Simulation summary

PBEsol predicts that C54 TiSi2(100) surface (4.8 Å film) has a density of states within about 0.2 eV of the Fermi level of 0.624 states/eV per atom.
PBEsol gives Zr3CN2(001) surface [I4/mmm, No. 139] (20.8 Å film) a density of states within about 0.2 eV of the Fermi level of 0.252 states/eV per atom.
PBEsol predicts that Mn2Al5(100) surface [P4/mbm, No. 127] (13.2 Å film) has a density of states within about 0.2 eV of the Fermi level of 0.585 states/eV per atom, a spin polarisation near the Fermi level of -28.61 % and a largest spin moment on one atom of 2.817 μB.
PBE gives FeNiB2(100) surface [Pmn2_1, No. 31] (4.6 Å film) (remark: doubtful) a density of states within about 0.2 eV of the Fermi level of 0.560 states/eV per atom.